Calculated properties

Calculations on a (010)-oriented Ga5PAs2Sb2 surface (Cm) (t_film = 4.1 Å) with HISS yield a calculated band-gap energy of 2.25 eV.
Calculations on Cd4ZnS5 (Imm2) with PBEsol+D3(BJ) yield a calculated band-gap energy of 1.06 eV.
Calculations on a (110)-oriented Nb2CrMn surface (Fm-3m) (t_film = 8.6 Å) with DFT-LDA yield a calculated band-gap energy of 0.00 eV.
Calculations on a free-standing 2D crystal of Mo2S2SeTe (C2/m) (3L) with HSE06+D3 yield a calculated band-gap energy of 1.41 eV.